LuZrOsZn [P4/nmm] | r2SCAN meta-GGA | formation energy from the elements -0.43 eV per atom